Simulation summary

formula & system & functional & remark & Ea,app along the proposed path (gas-phase reactant as reference) [eV] & highest energy along the proposed pathway minus the clean-surface value, both relative to the gas phase [eV] \\
\hline
the reaction MoHCp(CO)3* → MoCp(CO)3* + H* on Mo(110) precovered with 9.1 NH per nm² & 1.75 nm² cell & r²SCAN+rVV10//rev-vdW-DF2 & the same calculation in rev-vdW-DF2 missed its lab check on clean surfaces' barriers; the layer has a lower arrangement that the search missed; no saddle was found on the path & -4.59 & 1.38 \\